Calculated properties

1. nickel monoaluminide [#221], in shear on (112) along [11-1], other stresses relaxed: DFT (PBEsol) (remark: past the first instability in r2SCAN) shear force per unit deformed area at 35% shear strain 15.6 GPa
2. PtAl2 [Fm-3m], fluorite-type structure, under a constant hydrostatic pressure of 4 GPa, in shear on (001) along [110], other stresses relaxed, stress and strain counted from the hydrostatic state: DFT (r2SCAN) shear force per unit deformed area at 1.4% shear strain 0.72 GPa, shear force per unit deformed area at 3.5% shear strain 1.70 GPa, shear force per unit deformed area at 7% shear strain 3.47 GPa
3. InP [F-43m], ordered alloy with Al on 1 of 8 In sites, neutral In7AlP8 cell of symmetry F-43m, in shear on (111) along [11-2], other stresses relaxed: DFT (PBEsol) shear force per unit deformed area at 1.4% shear strain 0.36 GPa, shear force per unit deformed area at 3.5% shear strain 0.87 GPa, shear force per unit deformed area at 7% shear strain 1.63 GPa, shear force per unit deformed area at 10.5% shear strain 2.28 GPa, shear force per unit deformed area at 14% shear strain 2.82 GPa, shear force per unit deformed area at 17.5% shear strain 3.26 GPa
4. niobium [#229], in shear on (110) along [001], other stresses relaxed: DFT (PBEsol) shear force per unit deformed area at 1.4% shear strain 0.26 GPa, shear force per unit deformed area at 2.4% shear strain 0.40 GPa, shear force per unit deformed area at 3% shear strain 0.44 GPa, shear force per unit deformed area at 3.5% shear strain 0.46 GPa, shear force per unit deformed area at 7% shear strain 1.15 GPa, shear force per unit deformed area at 10.5% shear strain 2.53 GPa
5. NiAl3 [Pnma], cementite-type structure, axes c < a < b, in shear on (010) along [001], other stresses relaxed: RPBE shear force per unit deformed area at 1.4% shear strain 1.12 GPa, shear force per unit deformed area at 3.5% shear strain 2.76 GPa, shear force per unit deformed area at 7% shear strain 5.06 GPa, shear force per unit deformed area at 10.5% shear strain 6.54 GPa, shear force per unit deformed area at 14% shear strain 7.65 GPa, shear force per unit deformed area at 17.5% shear strain 7.79 GPa
6. ruthenium [#225], in shear on (001) along [100], other stresses relaxed: DFT (PBEsol) (remark: past the first instability in r2SCAN) shear force per unit deformed area at 7% shear strain 18.2 GPa, shear force per unit deformed area at 10.5% shear strain 25.9 GPa, shear force per unit deformed area at 14% shear strain 32.2 GPa, shear force per unit deformed area at 17.5% shear strain 36.9 GPa, shear force per unit deformed area at 21% shear strain 39.3 GPa, shear force per unit deformed area at 21.9% shear strain 39.4 GPa
7. titanium dioxide [#136], rutile-type structure, in shear on (010) along [001], other stresses relaxed: RPBE shear force per unit deformed area at 1.4% shear strain 1.56 GPa
8. Ge [Fd-3m], ordered alloy with S on 1 of 16 Ge sites, neutral Ge15S cell of symmetry F-43m, in shear on (111) along [11-2], other stresses relaxed: RPBE shear force per unit deformed area at 1.4% shear strain 0.34 GPa, shear force per unit deformed area at 3.5% shear strain 0.84 GPa, shear force per unit deformed area at 7% shear strain 1.57 GPa, shear force per unit deformed area at 10.5% shear strain 2.15 GPa, shear force per unit deformed area at 14% shear strain 2.61 GPa, shear force per unit deformed area at 17.5% shear strain 3.01 GPa
9. silica [#92], α-cristobalite structure, in shear on (010) along [100], other stresses relaxed: DFT (r2SCAN) shear force per unit deformed area at 42% shear strain 11.6 GPa, shear force per unit deformed area at 45.5% shear strain 13.0 GPa, shear force per unit deformed area at 49% shear strain 14.5 GPa, shear force per unit deformed area at 52.5% shear strain 15.8 GPa
10. ZrN [Fm-3m], under a constant hydrostatic pressure of 4 GPa, in shear on (110) along [1-10], other stresses relaxed, stress and strain counted from the hydrostatic state: DFT (PBEsol) (remark: past the first instability in r2SCAN) shear force per unit deformed area at 14% shear strain 28.8 GPa, shear force per unit deformed area at 17.5% shear strain 30.5 GPa, shear force per unit deformed area at 21% shear strain 30.6 GPa, shear force per unit deformed area at 24.5% shear strain 29.4 GPa
11. cobalt disilicide [#225], fluorite-type structure, under a constant hydrostatic tension of 2 GPa, in shear on (001) along [110], other stresses relaxed, stress and strain counted from the hydrostatic state: RPBE shear force per unit deformed area at 1.4% shear strain 1.18 GPa, shear force per unit deformed area at 3.5% shear strain 2.93 GPa, shear force per unit deformed area at 7% shear strain 5.54 GPa, shear force per unit deformed area at 10.5% shear strain 7.18 GPa
12. hafnium disulfide [#164], 1T polytype, in shear on (0001) along [1-100], other stresses relaxed: optB88-vdW (remark: the indices depend on the axes' setting, which may be turned 180° about c from the usual one) shear force per unit deformed area at 1.4% shear strain 0.13 GPa, shear force per unit deformed area at 3.5% shear strain 0.27 GPa, shear force per unit deformed area at 7% shear strain 0.41 GPa, shear force per unit deformed area at 8.8% shear strain 0.44 GPa, shear force per unit deformed area at 10.5% shear strain 0.43 GPa, shear force per unit deformed area at 14% shear strain 0.35 GPa